Calculated properties

a free-standing (111) film of 6 cation layers cut from polar orthorhombic (Pca21) HfO2 (polar axis c, with 1 × (OH⁻ added on the positive face and H⁺ added on the negative face), doped with 1 Si for Hf per 45 Å² cell, dopants in the outermost cation layer at the polarization's positive face) was studied in r2SCAN on r2SCAN+rVV10 geometries (remark: not checked against measurements), where its solution energy (taking up α-cristobalite and giving off monoclinic HfO2) equals 0.955 eV per Si.
Within LAK on r2SCAN geometries, an O atom (bonded to 1 In and 3 Zn; 3.04 Å from the defect) at an O vacancy (charge 0; the missing O was bonded to 2 In and 2 Zn; nearest metals In at 1.8 Å, Zn at 1.8 Å, Zn at 2.5 Å, In at 2.7 Å and Zn at 3.1 Å) in non-crystalline In-Zn oxide of metal composition In:Zn = 1:2 (remark: such values missed their lab check; a learned potential made the glass) is found to have a quadrupole coupling C_Q of ¹⁷O of 1.81 MHz.
Within PBEsol on HSE06 geometries, Cr_Ga in Ga1 P1 (charge 0, spin 3/2, about C3v symmetry, nucleus: Ga with 4 P at 2.35 to 2.36 Å, 3.81 Å from the atom with the most spin, mean of 3 alike) is found to have a net spin on the atom (in its Voronoi cell) of 0.009 electrons.
a threefold-coordinated C atom on a top-layer Si site (three C neighbors, one dangling bond) near the polar 4H-SiC/SiO2 interface in model 4 (0.9 Å into the 4H-SiC from interface 1, the Si face, (0001), of 4H-SiC against SiO2, total charge 0, reaction: C-Cl + H2O → C-OH + HCl) was studied in r²SCAN (remark: one path at one site in one model; an end point may not be fully relaxed; not checked against measurements), where its energy of the transition state relative to the neutral passivated site alone and H2O in the gas equals 2.59 eV and its energy of the final state relative to the neutral passivated site alone and H2O in the gas equals 0.51 eV.